DFT results

Formula & Symmetry & System & Method & Remark & Result \\
\hline
YRhGe & Pnma & r2SCAN structure, axes b < a < c & LAK & - & ρ₀λ product along a (constant mean free path approximation) 30.0 ×10⁻¹⁶ Ω m²; ρλ along the b axis at constant λ 17.0 ×10⁻¹⁶ Ω m²; resistivity–mean free path product for transport along c, constant-λ approximation 27.4 ×10⁻¹⁶ Ω m²; product of bulk resistivity and electron mean free path ρ0λ (constant λ, conductivity averaged over directions) 23.3 ×10⁻¹⁶ Ω m² \\
HfNi2Si2 & I4/mmm & - & HSE06 & not checked against measurements & ρ₀λ product along a (constant mean free path approximation) 12.0 ×10⁻¹⁶ Ω m²; resistivity–mean free path product for transport along c, constant-λ approximation 7.17 ×10⁻¹⁶ Ω m²; ρλ averaged over directions at constant λ 9.80 ×10⁻¹⁶ Ω m² \\
Ba5Ga5Sn & P-6m2 & after r2SCAN structural relaxation & HSE06 & - & ρ₀λ product along a (constant mean free path approximation) 35.9 ×10⁻¹⁶ Ω m²; resistivity–mean free path product for transport along c, constant-λ approximation 42.7 ×10⁻¹⁶ Ω m²; product of bulk resistivity and electron mean free path ρ0λ (constant λ, conductivity averaged over directions) 37.9 ×10⁻¹⁶ Ω m² \\
LaNi2Si & R-3m & after r2SCAN structural relaxation & PBEsol & - & ρ₀λ product along a (constant mean free path approximation) 8.70 ×10⁻¹⁶ Ω m²; resistivity–mean free path product for transport along c, constant-λ approximation 22.9 ×10⁻¹⁶ Ω m²; product of bulk resistivity and electron mean free path ρ0λ (constant λ, conductivity averaged over directions) 11.0 ×10⁻¹⁶ Ω m² \\
HfCo3B2 & P6/mmm & after r2SCAN structural relaxation & PBEsol & the lattice has imaginary phonons at 295 K in one or more functionals & ρ₀λ product along a (constant mean free path approximation) 23.2 ×10⁻¹⁶ Ω m²; resistivity–mean free path product for transport along c, constant-λ approximation 5.81 ×10⁻¹⁶ Ω m²; product of bulk resistivity and electron mean free path ρ0λ (constant λ, conductivity averaged over directions) 11.6 ×10⁻¹⁶ Ω m² \\
Mg4Ir7As6 & Im-3m & after r2SCAN structural relaxation & LAK & - & ρ₀ × λ, isotropic constant electron mean free path 26.4 ×10⁻¹⁶ Ω m² \\
Ca5Ag3 & I4/mcm & r2SCAN structure & r2SCAN & - & ρ₀λ product along a (constant mean free path approximation) 19.9 ×10⁻¹⁶ Ω m²; resistivity–mean free path product for transport along c, constant-λ approximation 23.2 ×10⁻¹⁶ Ω m²; product of bulk resistivity and electron mean free path ρ0λ (constant λ, conductivity averaged over directions) 20.9 ×10⁻¹⁶ Ω m² \\
ZrIn3 & I4/mmm & after r2SCAN structural relaxation & LAK & - & ρ₀λ product along a (constant mean free path approximation) 19.0 ×10⁻¹⁶ Ω m²; resistivity–mean free path product for transport along c, constant-λ approximation 43.3 ×10⁻¹⁶ Ω m²; product of bulk resistivity and electron mean free path ρ0λ (constant λ, conductivity averaged over directions) 23.3 ×10⁻¹⁶ Ω m² \\
WRh3 & P63/mmc & after r2SCAN structural relaxation & r2SCAN & - & ρ₀λ product along a (constant mean free path approximation) 11.6 ×10⁻¹⁶ Ω m²; resistivity–mean free path product for transport along c, constant-λ approximation 8.25 ×10⁻¹⁶ Ω m²; product of bulk resistivity and electron mean free path ρ0λ (constant λ, conductivity averaged over directions) 10.2 ×10⁻¹⁶ Ω m² \\
LiIr3 & Imm2 & r²SCAN meta-GGA geometry, axes labelled b, c, a from longest to shortest & r2SCAN & - & ρ₀λ product along a (constant mean free path approximation) 5.53 ×10⁻¹⁶ Ω m²; ρλ along the b axis at constant λ 11.0 ×10⁻¹⁶ Ω m²; resistivity–mean free path product for transport along c, constant-λ approximation 8.61 ×10⁻¹⁶ Ω m²; product of bulk resistivity and electron mean free path ρ0λ (constant λ, conductivity averaged over directions) 7.73 ×10⁻¹⁶ Ω m² \\
Ca7Tl3N2 & Cmmm & r2SCAN structure, axes c < a < b & PBEsol & - & ρ₀λ product along a (constant mean free path approximation) 25.9 ×10⁻¹⁶ Ω m²; ρλ along the b axis at constant λ 54.9 ×10⁻¹⁶ Ω m²; resistivity–mean free path product for transport along c, constant-λ approximation 13.8 ×10⁻¹⁶ Ω m²; product of bulk resistivity and electron mean free path ρ0λ (constant λ, conductivity averaged over directions) 23.2 ×10⁻¹⁶ Ω m² \\
Lu2Ni2In & P4/mbm & after r2SCAN structural relaxation & r2SCAN & - & ρ₀λ product along a (constant mean free path approximation) 17.8 ×10⁻¹⁶ Ω m²; resistivity–mean free path product for transport along c, constant-λ approximation 12.5 ×10⁻¹⁶ Ω m²; product of bulk resistivity and electron mean free path ρ0λ (constant λ, conductivity averaged over directions) 15.6 ×10⁻¹⁶ Ω m² \\
S-phase Al2CuMg & - & r²SCAN meta-GGA geometry, axes labelled b, c, a from longest to shortest & LAK & - & ρ₀λ product along a (constant mean free path approximation) 11.2 ×10⁻¹⁶ Ω m²; ρλ along the b axis at constant λ 16.3 ×10⁻¹⁶ Ω m²; resistivity–mean free path product for transport along c, constant-λ approximation 10.4 ×10⁻¹⁶ Ω m²; product of bulk resistivity and electron mean free path ρ0λ (constant λ, conductivity averaged over directions) 12.2 ×10⁻¹⁶ Ω m² \\
TlCu2Te2 & I4/mmm & after r2SCAN structural relaxation & r2SCAN with spin–orbit coupling & - & ρ₀λ product along a (constant mean free path approximation) 18.9 ×10⁻¹⁶ Ω m²; resistivity–mean free path product for transport along c, constant-λ approximation 103 ×10⁻¹⁶ Ω m²; product of bulk resistivity and electron mean free path ρ0λ (constant λ, conductivity averaged over directions) 25.9 ×10⁻¹⁶ Ω m² \\
SrPtSb & P-6m2 & r2SCAN structure & r2SCAN & without dispersion, so weakly bound layers or chains may lie too far apart & ρ₀λ product along a (constant mean free path approximation) 13.5 ×10⁻¹⁶ Ω m²; resistivity–mean free path product for transport along c, constant-λ approximation 28.9 ×10⁻¹⁶ Ω m²; product of bulk resistivity and electron mean free path ρ0λ (constant λ, conductivity averaged over directions) 16.4 ×10⁻¹⁶ Ω m² \\
Ta3S2 & Aem2 & r²SCAN geometry, c < a < b setting & r2SCAN & its Fermi surface is small, so slight doping could change this greatly & ρ₀λ product along a (constant mean free path approximation) 196 ×10⁻¹⁶ Ω m²; ρλ along the b axis at constant λ 1200 ×10⁻¹⁶ Ω m²; resistivity–mean free path product for transport along c, constant-λ approximation 213 ×10⁻¹⁶ Ω m²; product of bulk resistivity and electron mean free path ρ0λ (constant λ, conductivity averaged over directions) 282 ×10⁻¹⁶ Ω m² \\
LiCo6Ge6 & P6/mmm & after r2SCAN structural relaxation & LAK & - & ρ₀λ product along a (constant mean free path approximation) 47.1 ×10⁻¹⁶ Ω m²; resistivity–mean free path product for transport along c, constant-λ approximation 6.53 ×10⁻¹⁶ Ω m²; product of bulk resistivity and electron mean free path ρ0λ (constant λ, conductivity averaged over directions) 15.3 ×10⁻¹⁶ Ω m² \\
β′-TaRu & - & after r2SCAN structural relaxation & HSE06 & the lattice has imaginary phonons at 295 K in one or more functionals & ρ₀λ product along a (constant mean free path approximation) 7.66 ×10⁻¹⁶ Ω m²; resistivity–mean free path product for transport along c, constant-λ approximation 4.89 ×10⁻¹⁶ Ω m²; product of bulk resistivity and electron mean free path ρ0λ (constant λ, conductivity averaged over directions) 6.45 ×10⁻¹⁶ Ω m² \\
δ-gallium & - & after r2SCAN structural relaxation & r2SCAN & - & ρ₀λ product along a (constant mean free path approximation) 11.5 ×10⁻¹⁶ Ω m²; resistivity–mean free path product for transport along c, constant-λ approximation 10.2 ×10⁻¹⁶ Ω m²; product of bulk resistivity and electron mean free path ρ0λ (constant λ, conductivity averaged over directions) 11.0 ×10⁻¹⁶ Ω m² \\
L12 ZrRh3 & - & - & r2SCAN & not checked against measurements & ρ₀ × λ, isotropic constant electron mean free path 7.35 ×10⁻¹⁶ Ω m² \\
Ag (silver) & - & - & RPBE & not checked against measurements & ρ₀ × λ, isotropic constant electron mean free path 8.91 ×10⁻¹⁶ Ω m² \\
Hf3Ni2Si3 & Cmcm & crystal structure from r²SCAN, cell edges a, b, c in order of increasing length & r2SCAN & - & ρ₀λ product along a (constant mean free path approximation) 27.0 ×10⁻¹⁶ Ω m²; ρλ along the b axis at constant λ 15.8 ×10⁻¹⁶ Ω m²; resistivity–mean free path product for transport along c, constant-λ approximation 15.9 ×10⁻¹⁶ Ω m²; product of bulk resistivity and electron mean free path ρ0λ (constant λ, conductivity averaged over directions) 18.4 ×10⁻¹⁶ Ω m² \\
Li2MgIn & Fm-3m & after r2SCAN structural relaxation & PBEsol & - & ρ₀ × λ, isotropic constant electron mean free path 11.4 ×10⁻¹⁶ Ω m² \\
HfMoGe & Pnma & r2SCAN structure, axes b < a < c & LAK & - & ρ₀λ product along a (constant mean free path approximation) 23.1 ×10⁻¹⁶ Ω m²; ρλ along the b axis at constant λ 28.9 ×10⁻¹⁶ Ω m²; resistivity–mean free path product for transport along c, constant-λ approximation 22.1 ×10⁻¹⁶ Ω m²; product of bulk resistivity and electron mean free path ρ0λ (constant λ, conductivity averaged over directions) 24.4 ×10⁻¹⁶ Ω m² \\